orthorhombic MnPt2Cu5 [Pbam] / r2SCAN meta-GGA / lattice parameter along the a axis: 5.267 Å / length of lattice vector b: 10.53 Å / c-axis lattice parameter: 3.709 Å
monoclinic CdZn2O3 [Cc], (010) surface plane, t_film = 5.0 Å / HISS (remark: doubtful: it includes the strain energy of another functional's geometry) / specific surface energy: 1.02 J m-2
orthorhombic Mn3Si [Pmmn], neutral vacancy on the Mn sublattice (site 1 of 2), 32-atom cell, Mn-rich growth conditions / r2SCAN meta-GGA (remark: doubtful: the cell may not be fully relaxed) / formation energy: 0.21 eV
tetragonal Sr2CaLaIr [P4/mmm], neutral vacancy on the Sr sublattice, vs. pure elements, 30 atoms/cell / MS-PBEl (remark: doubtful: it includes the strain energy of another functional's geometry) / formation energy: 1.27 eV